First-principles data

Experimentally, unstrained KTaO3 (perovskite, Pm-3m) has an electron mass of 0.8 m_e (density-of-states, Seebeck coefficient). cubic potassium tantalate (-4.5% uniaxial strain along [111]) was studied in PBEsol (remark: doubtful: the result may have an error that comes from the set-up or the analysis), where its CBM effective mass equals 0.39 m0.
Within LAK, Ti2GeSiO8 (C2/m) is found to have a CBM effective mass of 0.77 m0.
Al3PAs2 (I-4m2) was studied in PBEsol (remark: doubtful), where its CBM effective mass equals 0.32 m0.
Within PBE, lead magnesium selenide (PbMgSe2) (P3m1) is found to have a CBM effective mass of 0.43 m0.
Within PBE, lanthanum aluminum oxide (La5AlO9) (P3m1) is found to have a CBM effective mass of 0.89 m0.
NaScHf2O6 (Pmm2) (at 4.5 GPa) was studied in PBEsol, where its CBM effective mass equals 0.75 m0.
Hg3ZnS3Se (Pm) was studied in r2SCAN (remark: doubtful: the gap is so narrow that the bands may be inverted), where its CBM effective mass equals 0.04 m0.
Within r2SCAN+rVV10, Sn3S5Se (P3m1) (at 0.5 GPa) is found to have a CBM effective mass of 0.39 m0.
ScIn2N3 (P3m1) was studied in r2SCAN, where its CBM effective mass equals 0.16 m0.
Within PBE, calcium magnesium chloride (CaMgCl4) (P4/mmm) is found to have a CBM effective mass of 0.43 m0.
strontium zirconium lead oxide (Sr2ZrPbO6) (P4/mmm) was studied in rSCAN, where its CBM effective mass equals 0.31 m0.
Within PBE, RbPbI2Br (P4/mmm) (at 1 GPa) is found to have a CBM effective mass of 0.16 m0.
Within vdW-DF-C09, copper tantalum oxide (CuTaO3) (R-3c) is found to have a CBM effective mass of 0.56 m0.
Li4PCl (R-3m) (+1% biaxial strain in the (0001) plane) was studied in PBEsol, where its CBM effective mass equals 0.31 m0.
Within GLLB-SC, gallium aluminum arsenide (GaAl5As6) (Pmm2) (+3% biaxial strain in the (001) plane) is found to have a CBM effective mass of 0.18 m0.
Within PBEsol, Ge5SiN8 (R-3m) (-2.4% uniaxial strain along [1-100]) is found to have a CBM effective mass of 0.37 m0.
Within PBEsol, Al4HfGeSi2O14 (Cm) is found to have a CBM effective mass of 0.49 m0.
Within LDA, hexagonal cesium cadmium bromide is found to have a CBM effective mass of 0.28 m0.
Within PBE, barium zirconium tin oxide (Ba2ZrSnO6) (P4/mmm) is found to have a CBM effective mass of 0.31 m0.
Within r2SCAN+D3(BJ)-ATM, lanthanum niobate (P-4m2) (remark: doubtful) is found to have a CBM effective mass of 0.73 m0.
Within PBE, ZrSiN2O (Cc) (on the lattice of GeSiN2O) is found to have a CBM effective mass of 1.67 m0.
Within LDA, MoSeTe (R3m) (+3% shear strain between [1-100] and [0001]) (remark: doubtful) is found to have a CBM effective mass of 0.52 m0.
Ga7PAs6 (R3) was studied in PBEsol+D3(BJ), where its CBM effective mass equals 0.04 m0.
aluminum gallium oxide (AlGa3O6) (Cm) was studied in rSCAN, where its CBM effective mass equals 0.30 m0.
Within r2SCAN, rubidium silver oxide (RbAgO) (I4/mmm) is found to have a CBM effective mass of 0.57 m0.
Ca2TiSnO6 (Amm2) was studied in r2SCAN, where its CBM effective mass equals 1.43 m0.
cubic ZrO2 (Fm-3m) (at 3 GPa) was studied in PBEsol, where its CBM effective mass equals 0.78 m0.
Within PBE, scandium copper indium oxide (ScCu4In3O8) (C2/m) (+1.6% biaxial strain in the (001) plane) is found to have a CBM effective mass of 0.51 m0.
cubic cesium lead bromide (Pm-3m) (-1.2% uniaxial strain along [110]) was studied in PBE, where its CBM effective mass equals 0.23 m0.
Within revPBE, Y2GeSiO7 (Cm) is found to have a CBM effective mass of 0.50 m0.
Cd4PTe2Br (Pmm2) (+2.4% uniaxial strain along [100], other dimensions held) was studied in PBE, where its CBM effective mass equals 0.07 m0.
SnSi2Ge3 (Imm2) was studied in GLLB-SC, where its CBM effective mass equals 0.26 m0.